Computed values

| Formula | Symmetry | System | Functional | Remark | Result |
|---|---|---|---|---|---|
| Hf₂N₂Se | Immm, #71 | - | DFT (PBEsol) | without LO-TO splitting | maximum zone-center phonon frequency (no LO-TO splitting) 672 cm⁻¹ |
| NaLiAu₂Pb₂Te₄ | P2, #3 | uniaxially strained by -3% along [100], zero transverse strain | HSE06 hybrid DFT | - | calculated E_g 1.18 eV |